Task: estimate the LDA result for a neutral Mg-site vacancy (V(Mg)) (site 2 of 3) in orthorhombic ZnMg₅S₆ in Cmmm (simulation box of 24 atoms) (remark: doubtful: the moment doesn't fit the electron count, so bands are partly filled on this k-mesh).
Answer: net μ_spin per cell 0.647 Bohr magnetons and largest local magnetic moment (spin contribution) 0.106 Bohr magnetons